adsorbed TaCl on Si-terminated TaSi₂(10-12) | rev-vdW-DF2 | shortest bond from adsorbate Ta to surface Si: 2.55 Å | shortest bond from adsorbate Ta to surface Ta: 3.15 Å | Ta-Cl bond length within the adsorbate: 2.30 Å